| Formula | Space group | System | Functional | Result |
|---|---|---|---|---|
| MgZn7O8 | #8 | - | DFT-r2SCAN | lattice constant a 21.54 Å; lattice constant b 3.243 Å; lattice constant c 5.605 Å |
| AgTl2AsSe4 | #1 | Pb on the Ag site, substituted fraction x = 1/4 | DFT-r2SCAN | lattice constant a 6.509 Å; lattice constant b 6.714 Å; lattice constant c 6.850 Å; mean distance from the doped site to its 3 nearest neighbours 2.960 Å; change in volume per atom 2.499 % |
| Mg3CdSn2O8 | #12 | Nb on the Sn site, substituted fraction x = 1/4 | DFT-r2SCAN | lattice constant a 10.61 Å; lattice constant b 6.313 Å; lattice constant c 6.170 Å; mean distance from the doped site to its 6 nearest neighbours 2.081 Å; change in volume per atom -0.007 % |
| Sr2SnO4 | P42/ncm | P substituting for Sn, 1 in 4 | DFT-r2SCAN | lattice constant a 5.661 Å; lattice constant c 12.53 Å; mean distance from the doped site to its 6 nearest neighbours 1.771 Å; change in volume per atom -3.609 % |